DFT results

Task: estimate the r²SCAN+rVV10 result for a surface O atom (bonded to Ir, and to S of the adsorbate; 0.8 Å above the adsorbate-free surface's top heavy atom) beside intact adsorbed SO2 on O-covered Ir(111) (0.25 ML, fcc sites, 2×2) (coverage 0.98 per nm²) (remark: a bond of the surface opens).
Answer: bond distance R(O–Ir) 2.08 Å and O(surface)-S(adsorbate) bond distance 1.54 Å

Q: What does optB88-vdW//rev-vdW-DF2 give for Rh(CO)₄* → Rh(CO)₃* + CO* on Rh(111) with 4.0 CO/nm² preadsorbed (1.01 nm² cell) (remark: this method puts whole depositions too far uphill; a ligand is bound by another atom than usual)?
A: The reaction energy for separately adsorbed reactants and products is -0.40 eV.

Task: estimate the LAK ΔSCF on r²SCAN geometries result for an O atom (neighbours Ga at 1.93 Å (which has 3 O), Ga at 1.96 Å (4 O), Zn at 1.99 Å (4 O), In at 2.26 Å (5 O); 2.81 Å from the defect) at an O vacancy holding one H (charge +1; as H on metal; the missing O was bonded to 1 In, 1 Ga and 2 Zn; nearest metals Ga at 1.7 Å, Zn at 2.1 Å, In at 2.5 Å, Zn at 2.8 Å and Zn at 3.5 Å) in non-crystalline In–Ga–Zn oxide with [In]:[Ga]:[Zn] = 4:2:3 (remark: not checked against measurements; a learned potential made the glass; without the cell's charged background, about 0.2 eV higher per unit of positive charge).
Answer: O 1s core-level shift (CLS) from the mean O binding energy in the pristine film 0.75 eV

Q: What does r²SCAN + T-matrix give for zinc-site niobium in indium gallium zinc oxide (space group R3m, rhombohedral) (ordered model, charge +3) (remark: not checked against measurements; the defect's scattering is probably a little low; a weak resonance can come from the cell's size; the real, disordered material conducts heat much less well)?
A: The phonon frequency at the scattering resonance is 1.8 THz.

Task: estimate the LC-ωPBE-D3(BJ)/SMD//B3LYP-D4 with no outer waters result for the aqueous conversion of [Zn(C6H5O7)(OH)(H2O)]²⁻ (distorted trigonal bipyramidal, singlet, ligand bound by 1 alcohol OH and 2 carboxyl O, protonated at coordinated alcohol O) to [Zn(C6H5O7)(OH)(H2O)2]²⁻ (square pyramidal, singlet, ligand bound by 1 alcohol OH and 1 carboxyl O, protonated at coordinated alcohol O) (balanced by liquid water; ligand, in any protonation state: citrate) (remark: not checked against measurements).
Answer: standard Gibbs energy change (ΔG°, 25 °C) 33.7 kJ/mol

Task: estimate the DD-RSH-CAM result for lanthanum-site rhodium in hexagonal lanthanum oxide (space group P3̄m1, trigonal) (remark: less sure for a partly filled d or f shell; r2SCAN misplaces the host's 4f levels; an unsure finite-size correction; the carriers may be the host's own; a charge may not be stable; the host's gap may be too wide).
Answer: (6+/5+) charge transition level above the VBM 1.11 eV and (6+/5+) charge transition level below the CBM 5.18 eV

Task: estimate the r²SCAN+rVV10 result for the etch reaction Co(s) + Htfac(g) → Co(tfac)(g) + 0.5 H2(g) (tfac = trifluoroacetylacetonate) of bulk Co (space group P63/mmc).
Answer: ΔE_rxn per atom removed (overall reaction) 2.78 eV

Q: What does r²SCAN+rVV10//rev-vdW-DF2 give for the surface reaction NH₃(ads) + O(ads) → NH₂(ads) + OH(ads) on Ru(0001) bearing 5.9 preadsorbed O per nm² (1.02 nm² cell) (remark: not checked against measurements)?
A: The reaction energy for separately adsorbed reactants and products is 0.99 eV.